Computed values

YSbSe3 (Pnma) by r²SCAN → theoretical density 5.55 g/cm3, decomposition energy ΔE_d (compound minus competing phases) 69 meV per atom, E_coh 4.02 eV/atom